Compound  Symmetry  Case  Theory  Result
hexagonal close-packed aluminum  -  (0001) biaxial strain, ε = +1%  r2SCAN  electronic density of states near the Fermi level (within about 0.2 eV) 0.387 states/eV per atom; average Fermi velocity 15.32 10⁵ m/s
Mg2Zn3S4Se  No. 160  -  PET-MAD-S 1.6+D3(BJ) (machine-learned potential)  bulk modulus B 67 GPa
Cr5B2Si  No. 140  -  r2SCAN  electronic density of states near the Fermi level (within about 0.4 eV) 0.914 states/eV per atom
W3Ge2Si4  No. 42  (010) biaxial strain, ε = -1.6%  PBEsol  computed E_gap 0.0 eV